Na2ZnPH (P21/m), (010) surface, 9.9 Å film by DFT (LDA) => CBM depth below vacuum 2.68 eV
monoclinic Al3B5N5P3 (Cm), nanosheet, 2 ML by r2SCAN+D3(BJ) (remark: doubtful: the cell may not be fully relaxed) => CBM depth below vacuum 4.07 eV
monoclinic Sn4Pb2S3Se3(110) (P2/m), 10.8 Å thin film by hybrid DFT (HSE06) => CBM depth below vacuum 4.11 eV
CuNiSbS3 (P212121), (001) surface, 12.1 Å film by DFT-PBEsol => CBM depth below vacuum 4.73 eV
tetragonal hafnium oxide(100) (P42/nmc), 5.3 Å thin film by optB88-vdW => CBM depth below vacuum 2.45 eV [experiment: HfO2 (phase not stated): electron affinity 2.7 eV]
rhombohedral Zn4MgS3Te2(11-20) (R3m), 4.0 Å thin film by HSE03 => CBM depth below vacuum 2.85 eV
ZrTiTe3 (P21/m), (010) surface, 7.6 Å film by DFT (r2SCAN) => CBM depth below vacuum 4.58 eV
AgCd2GaS4 (I-42m), (100) surface, 11.5 Å film by DFT (r2SCAN) => CBM depth below vacuum 4.92 eV